[r2SCAN+rVV10] Ag₁₀GaAl₅F₂₈ (space group P-1): net magnetization = 0.00 Bohr magnetons per atom
[r2SCAN+rVV10] Sr₃Pu₂O₇ (space group Cmc2₁): elastic shear modulus = 46 GPa, Young's modulus = 122 GPa
[DFT-r2SCAN] TlTa₆S₄ (space group P2₁/c): net magnetization = 0.00 Bohr magnetons per atom
[DFT-HSE06] Ca₄Lu₂O₇ (space group Cmcm): calculated Eg = 5.15 eV
[DFT-r2SCAN] Ru₃Nb₅O₁₆ (space group P-42₁m) (remark: the magnetic order is undecided): maximum local moment m_max = 0.35 μB, saturation magnetization = 0.04 T, spin polarization ratio at the Fermi energy (absolute value) = 96 %, energy advantage of parallel spin alignment over the best alternative arrangement = 1 meV per magnetic atom
[DFT-r2SCAN] PdSb₂ (space group Pa-3): net magnetization = 0.00 Bohr magnetons per atom
[DFT-HSE06] ZrWTeO₈ (space group P2): calculated Eg^dir = 4.52 eV, calculated band gap with SOC = 4.43 eV
[DFT-r2SCAN] Ca2GeSiN4 (space group I-4), (100) surface: r2SCAN-calculated energy of nondissociative adsorption of H₂ = -0.14 eV
[DFT-r2SCAN] Co₃Si (space group Pmmm): mass density = 7.99 g cm⁻³, energy relative to competing phases = 11 meV atom⁻¹, cohesive energy = 4.94 eV/atom, N(EF) = 0.61 per eV per atom
[DFT-HSE06] Lu₂SCl₄ (space group C2/c): calculated Eg^dir = 5.01 eV
[r2SCAN+rVV10] Ca3GeI2 (space group C2/m): mass density = 3.78 g cm⁻³, energy relative to competing phases = 20 meV atom⁻¹, cohesive energy = 3.56 eV/atom
[DFT-r2SCAN] Pd₃Zn₁₀ (space group I-42m): net magnetization = 0.00 Bohr magnetons per atom